Simulation summary

At the HSE06 level, Cs2Rb2K4PdPt3Te8 (P1) shows a mean atomic volume of 35.4 A^3/atom.
According to v2-sregTM, Rh3Ni (Pmmm) has an electronic DOS in a window of about ±0.2 eV centered on the Fermi energy of 1.514 states/eV per atom and an average Fermi velocity of 2.865 10⁵ m/s.